Computed values

Formula & Symmetry & System & Method & Remark & Result \\
\hline
CoSi$_{2}$(111) (bare, Si-Co-Si termination) & - & B atom (bonded to 3 H, and to Si and Co of the surface) of intact adsorbed BH3, coverage 0.91 × 10¹⁴ cm⁻² & RPBE ΔSCF on r²SCAN+rVV10 geometries & not checked against measurements & E$_{B}$(B 1s) + Φ(adsorbate-free surface) − E$_{B}$(B 1s of B bonded to 3 H in gas-phase BH$_{3}$) -5.56 eV \\
hexagonal titanium & #194 & freestanding 2.32-nm-thick (0001)-oriented thin film, 10-layer slab & RPBE on rescaled r²SCAN geometries & this method missed its lab check on elements' work functions & Φ 3.98 eV \\
cubic indium monoarsenide & #216 & [100] tensile test at a constant confining pressure of 8 GPa, other stresses relaxed, stress and strain measured from the hydrostatically compressed state & RPBE & past the first instability in r2SCAN & true stress at 20% tensile strain 11.8 GPa; true stress at 22.5% tensile strain 13.0 GPa; true stress at 25% tensile strain 13.7 GPa; true stress at 27.5% tensile strain 14.0 GPa; true stress at 30% tensile strain 13.7 GPa \\
amorphous Ga-Zn oxide (Ga:Zn = 5:1) & - & O atom (bonded to 3 Ga at 1.87 to 1.95 Å) (the higher in coupling of 2 such), defect-free, quenched sample 4 & LAK on r²SCAN geometries & such values missed their lab check; a learned potential made the glass & C_Q(¹⁷O) 4.56 MHz \\
pristine ruthenium (0001) substrate & - & C atom (bonded to H and 2 C; one of 2 alike) of intact adsorbed PhSH, coverage 0.99 × 10¹⁴ cm⁻² & RPBE ΔSCF on r²SCAN+rVV10 geometries & not checked against measurements; at best metastable, as a reacted form is lower & core-level C 1s binding-energy shift (relative to C bonded to H and 2 C in gaseous PhSH, a mean over 2 such atoms, after adding the adsorbate-free surface's work function) -0.69 eV \\
AlH(hfac) adsorbed on Al/Cu-terminated η2-CuAl(001) (axes b < c < a) & - & hfac: hexafluoroacetylacetonate & RPBE//rev-vdW-DF2 & the same calculation in rev-vdW-DF2 missed its lab check; some starts fell apart, so it may be short-lived & ΔE$_{form}$, energy zero set by solid Al and H$_{2}$O, CH$_{4}$, HF and H$_{2}$ gases 9.06 eV \\
one C atom replacing Si in the vicinity of the SiO$_{2}$/4H-SiC(1-100) interface & - & 0.3 Å from interface 1 in a-SiO$_{2}$, coordinated by 1 C and 3 O & r2SCAN & one site in one model; includes a wider rearrangement of the stack; involves a charge that breaks a bond of the interface's own; the same calculation in HSE06 missed its lab check & defect level (0/-2) above E$_{V}$ of 4H-SiC 2.37 eV \\
Cu solute at the Σ9 (114)[1-10] STGB in fcc Rh & - & solute in place of Rh, solute density per area 0.82 nm⁻² & PBEsol + Landauer transport & the same calculation in r2SCAN missed its lab check on pure metals' clean boundaries; may not be converged & excess specific resistance relative to the clean boundary 0.023 fΩ m²; resistance-area product 0.441 fΩ m²; mean reflection coefficient for electrons 51.0 %; Landauer conductance per unit area 1.155 ×10¹⁵ S/m² \\
bare amorphous InGaZnO4 & - & N atom (in C4H12HfN2; bonded to 2 C and Hf) of the adsorbed product of the step Hf(NMe2)3* → Hf(NMe2)2* + NMe2* (earlier: Hf(NMe2)4 dissociates at its bond to NMe2), coverage 0.86 per nm² & r²SCAN ΔSCF on r²SCAN+rVV10 geometries & not checked against measurements; one small patch, and a learned potential made the glass; the product may have lower forms & N 1s core-level shift with respect to N bound to 2 C and Hf in gas-phase Hf(NMe2)4 0.13 eV; initial-state (IS) shift of the N 1s core-electron binding energy from that of N attached to 2 C and Hf in gaseous Hf[N(CH₃)₂]₄ 1.01 eV; core-hole screening contribution to the N 1s core-level shift with respect to N bound to 2 C and Hf in gas-phase TDMAH -0.88 eV \\
clean diamond(100)-(2×1) surface with symmetric dimers & - & etch step NF3(g) → F (on 1 C) + NF2 (near the surface, with no covalent bond to it) (NF3 breaking its N-F bond), 1.01 nm² surface cell & r²SCAN+rVV10 & r2SCAN+rVV10's magnetism here may be an artefact & scissile F–N bond length in the transition structure 1.65 Å; lower limit for the imaginary reaction-coordinate frequency of the activated complex 586 1/cm \\
gaseous GeF4(PMe3) & - & name: tetrafluoro(trimethylphosphine)germanium & binary-encounter-Bethe (BEB) theory on G0W0 levels//ωB97X-D3(BJ) & not checked against measurements & total ionization cross section at an incident electron energy of 100 eV 19.2 Å²; total ionization cross section at an incident electron energy of 200 eV 16.2 Å²; total ionization cross section at an incident electron energy of 500 eV 10.0 Å²; total ionization cross section at an incident electron energy of 1000 eV 6.19 Å² \\
GaN (10-10) slab with every top Ga bonded to one OH and every top N to one H, after swapping 1.0 OH/nm² for Br & - & 0.99 nm² surface cell & r²SCAN+rVV10 & - & vacuum-referenced VBM of the slab's upper half -6.79 eV; LUMO level of the upper half of the slab relative to vacuum -3.86 eV \\
Pd substituting on the Cu site at the (211) twin interface in the θ phase CuAl$_{2}$ & - & one segregated atom for every 0.74 nm² of boundary & r2SCAN & not checked against measurements & change in ideal work of separation per segregant atom, Rice-Wang thermodynamic model, segregant at its most favourable site on either fracture surface (negative if embrittling) -0.02 eV; change in work of separation per area, solute in the most favourable surface site on either side of the fracture 0.00 J/m^2; free-surface segregation energy ΔE$_{seg}$^FS in CuAl$_{2}$, relative to the solute on a substitutional bulk site, for the most stable site on either fracture surface (negative = segregation favored) -0.19 eV \\
MFM capacitor at 0 V (ferroelectric: Pca21 Hf$_{0.5}$Zr$_{0.5}$O$_{2}$ (111), both electrodes: Ir (111)) & - & 6 cation planes thick, ordered alloy, fcc Ir strained to fit the film, abrupt single-domain model, polarization counted from cubic fluorite, with 1/2 O removed and 1/2 F added for each outermost cation at its top interface & PBEsol on r²SCAN+rVV10 geometries & not checked against measurements; such voltages were far off in lab checks, mostly with the wrong sign & built-in potential at zero displacement field (top minus bottom electron barrier) -0.20 V \\
amorphous In-Ga oxide (In:Ga = 3:1) & - & In atom (bonded to 6 O at 2.10 to 2.36 Å) (the 3rd highest in coupling of 3 such), defect-free, quenched sample 8 & r²SCAN with semicore states & such values missed their lab check, which had only other elements; a learned potential made the glass & C_Q (e²qQ/h) of ¹¹⁵In -203 MHz \\
a rearranged form of α-cristobalite SiO2(101) with NH2, after adsorbing 1.2 HCl per nm² & - & 1.63 nm² cell & r²SCAN+rVV10 & from a provisional projection; the surface is metastable, as it has a lower form & mean H-N ICOHP for added H bonded to 1 N -8.33 eV; mean hydrogen–nitrogen bond order (ICOBI) for added hydrogen bound to 1 N 0.76 \\
amorphous In-Zn oxide (In:Zn = 2:1) & - & In atom (bonded to 5 O; 3.87 Å from the defect) at an O vacancy with one H 3.7 Å away (charge -1; as H on metal; the missing O was bonded to 1 In and 2 Zn; the metals nearest to the vacant site are Zn at 1.7 Å, In at 1.8 Å, Zn at 1.8 Å, Zn at 3.0 Å and In at 3.4 Å) & LAK on r²SCAN geometries & such values missed their lab check, which had only other elements; a learned potential made the glass; it may ionize in a larger cell; metals trap two of the electrons, and in HSE06 such forms are almost never as stable as charge +1 & C_Q (e²qQ/h) of ¹¹⁵In 158 MHz \\
bixbyite diindium trioxide & #206 & complex formed by Ga on the In site and a vacant In site, 6-fold O-coordinated In site (mean distance 2.19 Å) and 6-fold O-coordinated In site (mean distance 2.19 Å), total magnetic moment 1 μB for q = 0 and 0 μB for q = -1 & HISS & the host also self-traps holes; such barriers missed their lab check, and real ones can be far lower & Marcus barrier for hole capture in charge state -1 0.18 eV \\
amorphous indium-gallium oxide (1:2 In:Ga) & - & O atom (of a hydroxyl; neighbours Ga at 1.92 Å (which has 4 O), In at 2.13 Å (6 O); H at 0.976 Å; 0.98 Å from the defect) at interstitial H (charge +1; as a hydroxyl; nearest metals Ga at 2.5 Å, In at 2.6 Å, Ga at 2.7 Å, Ga at 2.8 Å and In at 3.2 Å) & r2SCAN & such values missed their lab check; a learned potential made the glass & C_Q(¹⁷O) 6.89 MHz; EFG tensor asymmetry 0.76 \\
bilayer of PtSSe (Se-Pt-S from the bottom) on H-MoTe2 in AbA CaB stacking & - & bottom-up stacking notation, uppercase anions, strained into a commensurate 1×1 cell & r²SCAN+rVV10 & not checked against measurements & E − E(AbA BcA) 2.74 meV per unit cell; perpendicular distance between facing atomic planes of neighbouring layers 3.360 Å; potential step (top vacuum minus bottom vacuum) -794.4 mV; rigid-layer shear (C) mode frequency 14.5 1/cm; rigid-layer compressional mode frequency 24.2 1/cm; electron transfer from the bottom layer to the top layer 2.25 ×10¹² cm⁻² \\
extra O atom at an interstitial site near the amorphous HfO$_{2}$/amorphous InGa$_{3}$Zn$_{2}$O$_{8}$ interface & - & depth 1.0 Å in a-InGa$_{3}$Zn$_{2}$O$_{8}$ from interface 2, q = +2: 1 Hf, 1 In and 2 O neighbours, q = -2: 2 Hf and 1 In neighbours & HSE06 & one site in one model; a metastable level; the defect moves or rebonds away from this site; not converged with the cell's size; this method missed its lab check; includes rebonding & ε$_{vert}$(-1→-2) − E$_{VBM}$(a-InGa$_{3}$Zn$_{2}$O$_{8}$) 3.49 eV; E$_{rel}$ (q: -1 → -2, after the vertical transition) 2.00 eV; ε$_{vert}$(-2→-1) − E$_{VBM}$(a-InGa$_{3}$Zn$_{2}$O$_{8}$) 0.34 eV; E$_{rel}$ (q: -2 → -1, after the vertical transition) 1.15 eV; mass-weighted distortion ΔQ (-1/-2) 6.4 amu^½ Å \\
isolated F adatom on the bare RuAl(110) surface & - & - & r²SCAN+rVV10 & this method missed its lab check on barriers; the slab's magnetism may be an artefact & adatom migration barrier for hopping in the most favorable direction 0.051 eV \\
gaseous Sn(PH2)Cl3 & - & - & ωB97X-D3(BJ) & - & total dipole moment 3.06 D \\
tetragonal strontium titanium trioxide & #140 & Os on the Ti site, M$_{tot}$ = 1 μ_B at q = -1, M$_{tot}$ = 0 μ_B at q = -2 & r2SCAN & depends on the cell's size; may include a distortion of the host itself; such barriers missed their lab check, and real ones can be far lower & classical thermal barrier for electron capture from the 1D configuration-coordinate model, starting charge state -1 0.05 eV; Marcus electron-capture barrier, q = -1 0.05 eV; Marcus barrier for hole capture in charge state -2 1.61 eV \\